DFT results

1. In2BiNaCl6 in P21/c: r2SCAN+rVV10 energy above hull 91 meV/atom, cohesive energy 3.00 eV/atom, density 3.95 g/cm³, formation energy with spin-orbit coupling -1.272 eV/atom
2. In2LiS3Br in R-3m: r2SCAN meta-GGA mean electron mass 0.45 electron masses
3. HgNaBr3 in P-1: r2SCAN+rVV10 energy of formation -1.01 eV per atom
4. C16H14N4NiO6S4 in P-1: r2SCAN+rVV10 shifted to the HSE06 gap refractive index at long wavelengths 1.96, electronic permittivity 3.85, refractive index at 589 nm 2.13, birefringence at long wavelengths 0.657, birefringence at 589 nm 0.911, onset of direct absorption at 1 per μm 2.42 eV